Computed values

Task: estimate the DFT (r2SCAN) result for neutral nickel on the palladium site (NiPd) in Ni7Pd (space group Fm-3m) (32 atoms per supercell) (remark: doubtful).
Answer: net spin moment of the cell 24.04 μB

Task: estimate the r2SCAN+rVV10 result for a neutral Ta vacancy in Mg2FeTaO6 (space group R3) (40-atom cell) (remark: not the ground state).
Answer: net spin moment of the cell 15 μB and largest spin moment on one atom 4.002 μB

Task: estimate the r2SCAN+rVV10 result for neutral arsenic on the gallium site (AsGa) (site 1 of 6) in Ga8As5Sb3 (space group Pmm2) (32 atoms per supercell).
Answer: net spin moment of the cell 0.072 μB and largest spin moment on one atom 0.011 μB

Q: What does MS-B86bl give for a neutral missing silicon atom (VSi) (next to 3 C and 1 Ge) in Ge5Si5C2 (space group P3m1) (36 atoms per supercell) (remark: doubtful: the moment doesn't fit the electron count, so bands are partly filled on this k-mesh)?
A: The net spin moment of the cell is 1.25 μB and the largest spin moment on one atom is 0.173 μB.

Task: estimate the DFT (PBEsol) result for Ru substituting for Ta in Na3TaS4 (space group I-42m) (1 in 5).
Answer: net spin moment of the cell 1 μB and largest spin moment on one atom 0.461 μB

Task: estimate the r2SCAN+rVV10 result for gold on the silicon site (AuSi) (site 2 of 5) in 15R-SiC (1 of 20 replaced).
Answer: net spin moment of the cell 1 μB and largest spin moment on one atom 0.156 μB

Task: estimate the r2SCAN+rVV10 result for iron on the tungsten site (FeW) in tetragonal WO3 (space group P4/ncc) (1 of 8 replaced) (remark: doubtful: the cell isn't fully relaxed).
Answer: net spin moment of the cell 4 μB and largest spin moment on one atom 1.977 μB

Task: estimate the r2SCAN+rVV10 result for Cr substituting for Ni in Ni2SiO4 (space group Fd-3m) (1 in 16).
Answer: net spin moment of the cell 32 μB and largest spin moment on one atom 2.546 μB

Task: estimate the DFT (PBEsol) result for a neutral beryllium self-interstitial (Be_i) in Be2LiNaAs2 (space group P-3m1) (54 atoms per supercell) (remark: doubtful).
Answer: net spin moment of the cell 0.500 μB and largest spin moment on one atom 0.043 μB

Task: estimate the DFT (r2SCAN) result for a neutral O vacancy (site 1 of 2) in Ac2ZnMnO6 (space group C2/m) (30-atom cell).
Answer: net spin moment of the cell 9.001 μB and largest spin moment on one atom 3.089 μB

Task: estimate the PBEsol+SOC result for copper on the calcium site (CuCa) in brownmillerite-type Al2Ca2O5 (1 of 8 replaced).
Answer: net spin moment of the cell 0.998 μB, largest spin moment on one atom 0.565 μB and largest orbital moment on one atom, in size 0.100 μB

Q: What does DFT (r2SCAN) give for hafnium on the niobium site (HfNb) in NbLiO3 (space group Pm) (1 of 6 replaced)?
A: The net spin moment of the cell is 1 μB and the largest spin moment on one atom is 0.661 μB.

Task: estimate the PBEsol+U result for tantalum on the lutetium site (Ta_Lu) in scheelite VLuO4 (1 of 4 replaced).
Answer: net spin moment of the cell 2 μB and largest spin moment on one atom 0.991 μB

Task: estimate the DFT (r2SCAN) result for rhodium on the copper site (RhCu) in chalcopyrite GaCuS2 (space group I-42d) (1 of 8 replaced).
Answer: net spin moment of the cell 2 μB and largest spin moment on one atom 1.159 μB

Task: estimate the mTASK result for a neutral potassium self-interstitial (K_i) in Cr2GaKO8 (space group C2/m) (36 atoms per supercell).
Answer: net spin moment of the cell 1 μB and largest spin moment on one atom 0.464 μB

Task: estimate the HSE12s result for tin on the niobium site (SnNb) in NbScMg2O6 (space group R3) (1 of 4 replaced).
Answer: net spin moment of the cell 1 μB